Relaxed structures from a DFT study of the recoil ejection of F from the surface of initially bare amorphous HfO2, then modified (O replaced by 2 F: 0.8 per nm²)

They can include metastable forms, forms that only their symmetry keeps from distorting, and reference structures, such as a clean host or a free molecule. Many lattices were held, and may come from another functional. Learned potentials proposed many of the starting structures, and made any amorphous part.

A slab (2 F, 6 H, 28 Hf and 58 O atoms), relaxed in r2SCAN with the first 49 atoms held:
94
Lattice="11.0452 0 0 -0.3012 10.8186 0 0 0 25.2" pbc="T T F"
H 3.936 6.808 2
O 4.147 7.473 2.655
H 0.503 1.544 3.021
H 2.618 3.776 3.005
O 1.034 0.885 3.479
O 1.971 3.436 3.627
H 6.892 8.544 3.691
O 1.544 9.102 3.869
O 9.528 8.735 4.066
Hf 3.057 7.979 4.209
H 4.377 10.627 4.22
O 2.018 6.307 4.3
O 4.565 9.685 4.311
O 6.901 8.257 4.61
Hf -0.088 9.996 4.559
O 10.165 4.413 4.75
Hf 2.333 1.742 4.914
O 4.261 1.958 4.916
Hf 1.026 4.792 4.981
H 6.879 6.044 4.958
O 9.872 0.572 5.287
O 6.962 5.309 5.578
O 7.571 2.533 5.751
Hf 8.725 8.243 5.782
O 1.72 0.124 5.932
Hf 5.617 9.168 6.042
O 1.548 3.061 6.129
Hf 8.717 4.309 6.109
O 3.958 7.954 6.117
Hf 5.618 2.347 6.356
O 9.403 6.454 6.389
O 10.53 9.066 6.431
O 5.564 0.263 6.567
Hf 8.797 1.012 6.78
O 7.66 9.826 6.836
O 0.983 5.385 6.872
O 5.046 4.194 6.951
O 6.887 7.56 6.973
O 9.74 2.813 7.215
Hf 6.206 5.764 7.69
O 1.466 8.172 7.661
Hf 0.733 10.249 7.7
Hf -0.152 6.857 7.828
Hf 0.517 3.438 7.92
O 7.726 4.499 7.956
O 4.279 2.079 8.061
O 6.846 1.814 8.203
Hf 3.387 7.977 8.179
O 5.192 9.052 8.168
O 9.934 0.194 8.286
O 4.176 6.141 8.31
O 0.976 1.489 8.365
Hf 5.146 0.289 8.637
O 10.332 5.052 8.616
O 2.798 10.189 8.557
Hf 4.02 3.956 8.749
Hf 7.392 8.712 8.741
O 9.419 8.09 8.834
O 2.051 4.053 9.128
O 6.789 6.885 9.403
Hf 7.474 3.132 9.612
O 5.774 4.427 9.621
O 6.684 10.437 9.565
O 0.47 9.939 9.714
O 0.47 6.848 9.941
Hf 10.747 1.05 10.013
O -0.055 3.127 10.183
O 3.063 8.131 10.246
O 8.744 1.657 10.392
O 4.462 0.189 10.523
O 3.836 2.831 10.58
Hf 10.398 5.157 10.602
O 8.407 4.717 10.685
Hf 2.272 10.096 10.747
Hf 10.289 8.552 10.793
O 7.924 8.66 10.939
Hf 1.941 3.278 10.995
O 1.556 1.244 11.092
O 6.317 2.557 11.191
O 3.426 5.239 11.153
Hf 7.591 6.542 11.191
Hf 7.672 10.757 11.248
O 9.693 10.443 11.4
Hf 2.106 6.791 11.463
Hf 5.079 4.268 11.736
O 9.585 6.788 11.653
O 0.964 4.939 11.804
O 1.042 8.654 11.789
Hf 5.001 1.271 12.15
O 6.256 5.769 12.322
O 6.625 0.249 12.611
F 3.078 10.784 12.654
O 4.512 2.951 13.097
F 2.764 7.024 13.227
